Simulation summary

| formula | space group | case | functional | remark | result |
|---|---|---|---|---|---|
| SrCuFeO₃(010) slab | Amm2 | 5.9 Å film | DFT-PBEsol | - | density of states within about 0.2 eV of the Fermi level 0.433 states/eV per atom; spin polarisation near the Fermi level -51.46 %; largest spin moment on one atom 2.661 μB |
| 3R-MoS2 | R3m | sheet, 2 layers | HSE06@PBE | doubtful: the step to a band edge, which was taken from another method's bands, may not hold here | calculated smallest direct gap 2.358 eV |